diamond-cubic Ge in Fd-3m, Bi on Ge's site, in its lowest form at each charge; DD-r2SCAN; principal value of the isotropic elastic dipole tensor, P, for q = +1 and EF = E_VBM (positive = expansive) 8.1 eV
GaAs, substitutional mercury impurity at the gallium site, ground-state structure at each charge state q; DD-r2SCAN; principal value of the isotropic elastic dipole tensor, P, for q = -1 and EF = E_VBM (positive = expansive) 4.5 eV
MgO, helium in an interstitial position, most stable configuration on the diffusion path; DFT-r2SCAN (remark: not checked against measurements); triply degenerate eigenvalue of the elastic dipole tensor (q = 0, > 0 for dilatation of the crystal) 6.9 eV